Computed values

[r2SCAN] SrHg₂InBi in C2/m, #12, -1% biaxial strain in the (010) plane: volume = 29.2 Å³ per atom
[r2SCAN] SnB₂VO₆ in R3̄, #148: volume = 10.8 Å³ per atom